First-principles data

hexagonal As1 Ba1 Li1 [P-6m2] (1 GPa) was studied in r2SCAN meta-GGA, where its calculated band gap equals 0.99 eV.

Within HSE06@PBE, zinc-blende BP [F-43m] is found to have a calculated band gap of 1.96 eV. When BP (F-43m) is measured, the band gap is 2.0 eV (adamantine, 300 K).

rock-salt TiC [Fm-3m] ((001) biaxial strain, ε = -1.6%) was studied in optB88-vdW, where its calculated band gap equals 0.00 eV.

cubic Li3 Sb1 [Fm-3m] was studied in revTPSS, where its calculated band gap equals 0.83 eV. As measured, Li3 Sb1 (Fm-3m) has a band gap of 1.25 eV (β).

Within DFT-LDA, cubic Ca1 P6 [Pm-3m] is found to have a calculated band gap of 0.00 eV.

Within HSE06 hybrid DFT, hexagonal-diamond Ge (3 GPa) is found to have a calculated band gap of 0.41 eV.

MgZnO2 [P3m1] (+1.5% uniaxial strain along [0001]) was studied in HSE06@PBE, where its calculated band gap equals 3.54 eV. In experiments on Mg0.5Zn0.5O (alloy), the band gap is 4.5 eV (film).

Within GW (G0W0 from PBE), orthorhombic SiS2 is found to have a calculated band gap of 4.33 eV.

monoclinic Mo2 Ta1 Ti1 [P2/m] was studied in DFT (PBEsol), where its calculated band gap equals 0.00 eV.

cubic Ca1 F8 Sr3 [Pm-3m] was studied in GLLB-SC, where its calculated band gap equals 12.83 eV.

ZnO [F-43m] (+1.5% biaxial strain in the (111) plane) was studied in GW (G0W0 from PBE), where its calculated band gap equals 1.70 eV. Experimentally, unstrained ZnO (zinc blende, F-43m) has a band gap of 3.27 eV.

Within AM05, Heusler ZrCu2Al [Fm-3m] is found to have a calculated band gap of 0.00 eV.